Calculated properties

DFT-PBEsol run on WTiGe2Si2 (F222, no. 22), vanadium on the Ti site, 16.7% V finished: electronic density of states near the Fermi level (within about 0.4 eV) = 0.411 states/eV per atom
DFT-PBEsol run on Ga2InScSe6 (P-3m1, no. 164), As on the Se site (next to 3 Ga), 1 in 18 finished: electronic density of states near the Fermi level (within about 0.4 eV) = 0.271 states/eV per atom
DFT-PBEsol run on Sn2AuPd2Ag (P-3m1, no. 164) finished: electronic density of states near the Fermi level (within about 0.4 eV) = 0.300 states/eV per atom
AM05 run on AlGaTi4C2 (P-6m2, no. 187) finished: electronic density of states near the Fermi level (within about 0.4 eV) = 0.378 states/eV per atom
DFT (LDA) run on ScLi5N2Te (P4/mmm, no. 123), Co on the Sc site, 1 in 4 finished: electronic density of states near the Fermi level (within about 0.4 eV) = 0.178 states/eV per atom, spin polarization P close to the Fermi level = -17.36 %, total spin moment m_s of the cell = 3.642 μ_B, largest on-site spin moment = 2.034 μ_B
DFT-r2SCAN run on BaSr (Pm-3m), Na substituting for Ba, 1 in 16 finished: electronic density of states near the Fermi level (within about 0.4 eV) = 1.428 states/eV per atom
DFT-PBEsol run on NdPd2Si2 (I4/mmm), Zn substituting for Pd, under +1.6% of biaxial strain in the (001) plane, 25% Zn finished: electronic density of states near the Fermi level (within about 0.4 eV) = 1.474 states/eV per atom, spin polarization P close to the Fermi level = 70.57 %, total spin moment m_s of the cell = 6.704 μ_B, largest on-site spin moment = 3.007 μ_B
DFT-PBEsol run on IrNiCoSi6 (Imm2, no. 44) finished: electronic density of states near the Fermi level (within about 0.4 eV) = 0.267 states/eV per atom, mixing enthalpy with respect to Immm CoNi2Si6 and Immm CoIr2Si6 = -7.636 meV atom⁻¹